Computed values

## reaction B2* → 2 B* on Ru/Si-terminated CsCl-type RuSi(110)
r²SCAN+rVV10//rev-vdW-DF2 results
remark: not checked against measurements
reaction energy (each species adsorbed separately): 0.40 eV

## O⁻ production by DEA to gas-phase SiOCl2 with SiCl2 as the neutral fragment
ωB97M-V//ωB97X-D3(BJ) results
remark: not checked against measurements
thermochemical threshold energy at 0 K: 3.88 eV

## reaction O3(g) → O2(g) + O(g), parent molecule: ozone
ωB97M-V//ωB97X-D3(BJ) results
remark: not checked against measurements; spin-contaminated
bond dissociation energy at 0 K: 0.69 eV

## Hf0.5Zr0.5O2:Ge (6.25 cat%) in the monoclinic P21/c phase, coherent with the (111) plane of the polar phase at 0% biaxial strain, in its own most stable orientation, one SQS supercell (Hf15Zr15Ge2O64)
r²SCAN+rVV10 results
remark: not checked against measurements; the monoclinic phase is strongly distorted
mean static permittivity (at fixed strain): 27.0
static permittivity normal to the film (at fixed strain, with its long axis at about 55° to the film's normal, its twofold axis at about 55° to the film's normal and the normal within its acute angle): 22.7
mean optical permittivity: 4.70
lowest principal static permittivity (at fixed strain): 16.8
middle principal static permittivity (at fixed strain): 24.7
highest principal static permittivity (at fixed strain): 39.4